First-principles data

Crystal & Symmetry & Case & Functional & Result \\
\hline
SnCd$_6$Si$_5$P$_9$As$_3$ & P1, #1 & two solute atoms near each other & DFT (PBEsol) & interaction energy of the pair (negative for attraction) 0.030 eV \\
InAg & P6/mmm, #191 & point defect Li$_{\mathrm{Ag}}$, 1 of 18 replaced & DFT (PBEsol) & density of states within about 0.4 eV of the Fermi level 0.357 states/eV per atom \\
Cu2HgO4 & I41/amd & neutral Hg vacancy, 28-atom cell & HSE06 hybrid DFT & computed gap between filled and empty levels 0.753 eV; net spin moment of the cell 2 μB; largest spin moment on one atom 0.437 μB \\
germanium diarsenide (GeAs$_2$) & C2/m, #12 & - & PET-OMat-S (machine-learned potential) & energy of mixing from Ge and As in the R-3m structure -37.81 meV/atom \\
HfFeMnSi$_2$ & I$\bar{4}$m2, #119 & - & SevenNet-l3i5 (machine-learned potential) & energy of formation -0.61 eV/atom \\
Mo$_6$V & R$\bar{3}$m, #166 & neutral vanadium antisite on the Mo site (next to 8 Mo), 28-atom cell, Mo-rich growth conditions & MACE-MPA-0 (machine-learned potential) & defect formation energy 0.12 eV \\
In$_2$CuNiPd & P3m1, #156 & point defect Ag$_{\mathrm{Pd}}$ (next to 4 Cu, 4 In and 3 Ni), doped with 16.7% silver & HSE06 hybrid DFT & density of states within about 0.4 eV of the Fermi level 0.360 states/eV per atom \\
Ge3SSe5 & P31m & - & r2SCAN+D3(BJ) & elastic constant C44 9.32 GPa; Poisson's ratio (Hill average) 0.249 \\